First-principles data

## magnesium orthotellurate (C2/c, No. 15)
r²SCAN results
volume: 11 Å³ per atom

## CuAlBr4 (Pnma)
r²SCAN+rVV10 results
net magnetic moment: 0.0 μB per atom

## Ti19Ge4N16 (R-3m)
GGA-PBEsol results
bulk modulus: 239 GPa

## DyYF₆ (P321, No. 150)
HSE results
remark: 4f levels left out
calculated band gap: 10.1 eV